Computed values

Cu (Fm$\bar{3}$m, No. 225), isolated 1.43 nm thick (100) slab, 8-layer slab by PBEsol on rescaled r2SCAN geometries -> g(E$_{F}$), electronic density of states per atom at the Fermi level 0.299 states/(eV atom)
MoSi$_{2}$ (I4/mmm, No. 139), isolated 1.17 nm thick (001) slab, 9-atomic-layer slab, Si-terminated on both sides, unrelaxed spacing of 1.29 Å to the subsurface Mo layer, ordered H adlayer of 9.7 atoms/nm² on the top surface by PBEsol on rescaled r2SCAN geometries -> N(E$_{F}$) per atom of the conductor 0.501 states/(eV atom)